Computed values

Crystal, System, Functional, Remark, "E_ads − E_ads(clean surface), positive if weaker [eV]"
"Mo(CO)2* on N-precovered Mo(321), 10.8 N nm⁻²", 1.11 nm² cell, r2SCAN+rVV10//rev-vdW-DF2, "the same calculation in rev-vdW-DF2 missed its lab check on clean surfaces; the surface itself rearranges; the layer rearranges into a higher form than its reference, and a lower one may exist; the layer has a lower arrangement that the search missed; the search may have missed a lower arrangement of the layer; the clean surface was searched harder than the layer", 1.36
HI adsorbed on Ru(0001) precovered with 6.9 CH3 per nm², 1.02 nm² cell, r2SCAN+rVV10//rev-vdW-DF2, the same calculation in rev-vdW-DF2 missed its lab check on clean surfaces; an adsorbed state may be short-lived; it binds differently on the clean surface, 0.64
SiHCl3 adsorbed on Co/Si-terminated CoSi(100) precovered with 3.2 Me-amd per nm², "1.56 nm² cell, Me-amd: N,N'-dimethylacetamidinate", RPBE//rev-vdW-DF2, the same calculation in rev-vdW-DF2 missed its lab check on clean surfaces; a pose with a barely broken bond is lower; an adsorbed state may be short-lived; it may split as it lands; the layer has a lower arrangement that the search missed; the clean surface's cell may differ in width; it binds differently on the clean surface, 0.04
SiH3 adsorbed on Ni/Si-terminated NiSi(111) precovered with 1.9 (EtCp) per nm², 1.54 nm² cell, optB88-vdW//rev-vdW-DF2, the same calculation in rev-vdW-DF2 missed its lab check on clean surfaces; the clean surface's cell may differ in width, -0.03
Ir(C2H4)2Cp adsorbed on Ir(211) precovered with 7.7 CO per nm², 1.82 nm² cell, optB88-vdW//rev-vdW-DF2, the same calculation in rev-vdW-DF2 missed its lab check on clean surfaces; it binds differently on the clean surface, 2.99